First-principles data

## SrAl2Te4 (space group P4/nbm), -3% biaxial strain in the (110) plane
PET-OMAD-S (machine-learned potential) results
energy relative to the unstrained cell: 12.10 meV/atom
mean in-plane stress, positive in tension: -2.127 GPa

## Ni<sub>2</sub>PdS<sub>4</sub> (space group Cmmm), at 3 GPa
PBEsol+DMFT results
largest lasting moment of a d shell in the paramagnet: 0.249 μB
largest instantaneous moment of a d shell: 1.113 μB
mass enhancement of the quasiparticles: 1.466

## Rb<sub>3</sub>RhF<sub>6</sub> (space group R-3)
PBEsol results
shear modulus (Hill average): 6.08 GPa
Young's modulus (Hill average): 17.19 GPa
elastic constant C11: 52.77 GPa
elastic constant C12: 30.78 GPa
elastic constant C13: 23.29 GPa
elastic constant C33: 43.74 GPa

## Pb<sub>2</sub>SiC<sub>3</sub> (space group P3m1)
HSE06 results
energy of formation: 1.23 eV/atom

## RbCN (space group Pmmn), on the lattice of KCN
vdW-DF-cx results
calculated band gap: 4.72 eV

## VAuGa (space group P-62m), on the lattice of VIrGa
LDA results
calculated band gap: 0.00 eV

## InAl<sub>5</sub>AsSb<sub>5</sub> (space group P3m1), at 3 GPa
PBEsol results
lowest optical phonon at the zone centre (negative if imaginary): 28.50 cm⁻¹

## Cd2BiSbO6 (space group R-3)
PBEsol results
remark: doubtful
mean electron mass: 0.72 m_e